First-principles data

transition-state theory on rev-vdW-DF2//r²SCAN+rVV10 run on methylated a-SiO2 (SiOCH model) with 2.8 Si-CH3 and 1.4 OH per nm², reaction O-H* + RuCpEt(CO)2 → O-Ru(C5H5)(CO)2* + C2H6 (RuCpEt(CO)2 = dicarbonyl(cyclopentadienyl)(ethyl)ruthenium) at a full inhibitor layer of (dimethylamino)trimethylsilane (bound by SiMe3(NMe2) + H* → SiC3H9* + C2H7N; 0.7 per nm²), 1.45 nm² slab cell, gas phase at 10 Pa (remark: not checked against measurements; a higher saddle may lie on the way; an unconfirmed saddle; one patch of a glass that a learned potential made; the slab may have a lower form; with estimated vibrations) finished: common logarithm of the net per-site reaction rate in s⁻¹ at 150 °C, competition from other reactions ignored = -27.4, common logarithm of the net per-site reaction rate in s⁻¹ at 250 °C, competition from other reactions ignored = -22.4, common logarithm of the net per-site reaction rate in s⁻¹ at 350 °C, competition from other reactions ignored = -19.0
HISS run on F_O in a-InGaZnO4 (cooling rate 3 K/ps), E_F = E_C, μ = ½E(F2) and ½E(O2), site with original d(O–Ga) = 1.87 Å, d(O–Zn) = 2.06 Å, d(O–In) = 2.12 Å (remark: a learned potential made the glass; not checked against measurements; one site in one model; includes a lasting rearrangement of the glass) finished: E^f (q = +1) = -0.92 eV
PBEsol ΔSCF on r²SCAN+rVV10 geometries run on hydroxylated monoclinic HfO2(-111) surface (2.3 terminal OH/nm², 2.3 bridging OH/nm²), C atom (in C9H24HfN3; bonded to 3 H and N; one of 3 alike) of the adsorbed product of the step O-H* + Hf(NEtMe)4 → O-Hf(NEtMe)3* + HNEtMe, adsorption density 0.76 nm⁻² (remark: its lab check passed, but had no case like this; the product may have lower forms) finished: C 1s XPS binding energy referred to the vacuum level of the surface before adsorption and calibrated to a single measured peak = 290.64 eV
RPBE run on Cu diffusion in bulk hcp Ru (remark: the same calculation in r2SCAN missed its lab check) finished: Arrhenius activation energy for diffusion, including any point-defect formation term = 4.43 eV